Calculated properties

Formula	Space group	System	Method	Remark	Result
non-crystalline InGaZnO4 formed by cooling at 3 kelvin per picosecond	-	O atom (bonded to 2 In and 2 Ga; to 2 In and 1 Ga without the defect; 2.84 Å from the defect) at interstitial H (charge -1; as a hydroxyl; nearest metals Ga at 2.4 Å, In at 2.5 Å, Zn at 2.6 Å, In at 2.6 Å and Ga at 3.5 Å)	r2SCAN	not checked against measurements; a learned potential made the glass; metals trap two of the electrons, and in HSE06 such forms are almost never as stable as charge +1; includes a lasting rearrangement of the glass; without the cell's charged background, about 0.2 eV higher per unit of positive charge; with the core hole its sign may differ	initial-state O 1s binding energy relative to the average for oxygen in the defect-free film 0.47 eV; defect-induced initial-state shift in the O 1s binding energy of the same atom 0.68 eV
InF3(01-12)	-	reaction In* + 3 F* + SiI4(g) → In vacancy + InF2I(g) + SiFI3(g) at a top In atom (originally bonded to 6 F), 1.17 nm² cell	HSE06-D3(BJ)//r2SCAN+rVV10	r2SCAN+rVV10 missed its lab check on which materials etch	energy change of the overall reaction per etched atom 3.33 eV
gas-phase ion-pair formation e⁻ + SH(OiPr) → SH⁻ + OiPr⁺ (rearranged) + e⁻	-	-	CCSD(T)//ωB97X-D3(BJ)	not checked against measurements	thermodynamic energy threshold E_thr at 0 K 6.03 eV
dissociation of gas-phase GeH2Br⁺ into GeHBr⁺ and H	-	-	ωB97M-V//ωB97X-D3(BJ)	not checked against measurements	D(0 K) 3.21 eV
copper at the [1-10] tilt Σ11 (113) symmetric coincidence-site-lattice grain boundary in FCC Ir	-	one solute atom per 0.86 nm²	r2SCAN	only its sign was checked against measurements	Rice-Wang strengthening energy per solute atom (positive = strengthening, negative = embrittling), solute left at its as-cleaved site -0.53 eV; change in work of separation per unit area (solute left in its as-cleaved position) -0.10 J/m^2
the gas-phase dissociation GeFBr → GeBr + F	-	-	PBE0-D3(BJ)//ωB97X-D3(BJ)	not checked against measurements	bond cleavage energy at 0 K 5.24 eV
unimolecular gas-phase decomposition of Ru(NH3) to Ru + NH3	-	-	r2SCAN-D4//ωB97X-D3(BJ)	not checked against measurements; a ground state's spin is unsure; an atom's spin-orbit lowering may be too small	bond cleavage energy at 0 K 0.45 eV
Zn-site-doped InGaZnO4 (R3m, Al/(Al + Zn) = 4 at.%, N_Al = 4.9×10²⁰ cm⁻³)	-	crystal with Ga and Zn in separate layers, periodic array of neutral dopants, at the undoped r2SCAN lattice, no spin-orbit coupling	TASK on r2SCAN geometries	not checked against measurements	E_F − E_CBM 0.712 eV
the gas-phase dissociative electron attachment e⁻ + CF2Br2 → CF2Br⁻ + Br	-	-	CCSD(T)//ωB97X-D3(BJ)	not checked against measurements	thermodynamic energy threshold E_thr at 0 K 0.42 eV
MgO	Fm-3m	Zn on the Mg site (Zn_Mg), neutral	r2SCAN + T-matrix and Boltzmann transport	this method missed its lab check	phononic thermal conductivity at room temperature with 1 × 10¹⁷ defects per cubic centimeter 53.8 W/(m·K); κ_ph (T = 300 K, n_def = 1 × 10¹⁸ cm⁻³) 53.6 W/(m·K); phononic thermal conductivity at room temperature with 1 × 10¹⁹ defects per cubic centimetre 52.4 W/(m·K); phonon thermal conductivity at room temperature and a defect density of 1 × 10²⁰ cm⁻³ 45.7 W/(m·K); lattice part of the thermal conductivity at room temperature with 1 × 10²¹ defects per cm³ 28.5 W/(m·K)
Bi2Nb3S6	P63/mcm	r2SCAN structure	r2SCAN + Boltzmann transport with a constant mean free path	this method missed its lab check	ordinary low-field Hall coefficient R_H for B ∥ a at 295 K (negative for electrons) 9.03 ×10⁻¹⁰ m³/C; ordinary weak-field Hall coefficient at 295 K with the field along the c axis (negative for electron-like carriers) 24.6 ×10⁻¹⁰ m³/C; low-field ordinary Hall constant at 295 K, averaged over field directions (positive if hole-like) 14.2 ×10⁻¹⁰ m³/C
bare Mo(110)	-	band of the antisymmetric C-H stretch of CH2 bonded to C and S (mixed with the antisymmetric C-H stretch of CH3 bonded to C; one mode per cell) at the reacting site after the step EtSH → SEt* + H* (EtSH dissociates at a bond to H), 1.1 nm² cell	rev-vdW-DF2	such values missed their lab check in r2SCAN+rVV10; the product may have lower forms	harmonic frequency ω 3028 cm⁻¹